La2Si2O7 in non-crystalline form, one triplet O2 molecule, at one cell's bottleneck, in a ring of 2 La, 2 Si and 4 O atoms, centred 2 Å from the nearest atom of the undisturbed glass, closest contact O to O 2.37 Å by rev-vdW-DF2 on r2SCAN+rVV10 geometries (remark: not checked against measurements; a learned potential made the glass; bonds of the glass change; the search can miss sites where the gas takes an electron or reacts; a lower path may be missing) => E_a for permeation (highest transition state on the easiest route through the glass vs. the free gas) 1.80 eV, E_TS − E_min for diffusion (TS: highest point of the easiest path through the glass, min: lowest-energy site) 1.66 eV
bare Co(0001), surface Co atom (bonded to 9 Co, and to O of the adsorbate; 0.1 Å above the adsorbate-free surface's top heavy atom) beside intact adsorbed H2O, coverage 1.19 per nm² by r2SCAN+rVV10 => shortest Co–Co bond 2.48 Å, upper end of the Co–Co bond-length range 2.49 Å, distance from surface Co to the bonded O atom of the adsorbate 2.17 Å